DFT results

Crystal	Theory	Remark	Energy barrier for the surface reaction from the adsorbed initial state [eV]	ETS relative to the gas-phase reactant [eV]
Ru(10-11): N2* → 2 N*	r²SCAN+rVV10//rev-vdW-DF2	the same calculation in rev-vdW-DF2 missed its lab check	0.90	-0.16